Calculated properties

Q: What does r2SCAN+rVV10, from the optical spectrum give for CaAu6P2 (I4/mmm)?
A: The conduction-electron plasma energy is 4.64 eV.

Task: estimate the r2SCAN+rVV10 result for BiRbTe2 (R-3m, No. 166) (remark: without LO-TO splitting).
Answer: highest phonon wavenumber at q = 0 (without LO–TO splitting) 132 cm⁻¹

Task: estimate the r2SCAN meta-GGA result for V3BeN (Cmcm).
Answer: minimum over directions of the r2SCAN phonon-limited resistivity ρ at 300 K 39.40 μΩ·cm, ρ_max/ρ_min over crystal directions in r2SCAN 1.49, phonon-limited electrical resistivity at 77 K from the Ziman formula 4.19 μΩ·cm, r2SCAN relative temperature coefficient of the electron-phonon resistivity, d(ln ρ)/dT, at 300 K 0.422 % per K, τ_Drude (300 K, r2SCAN) 11.5 fs and plasma energy ħω_p (r2SCAN) 2.94 eV

Q: What does r2SCAN meta-GGA give for LiPd4In3 (Im-3m)?
A: The volume is 17 Å3/atom.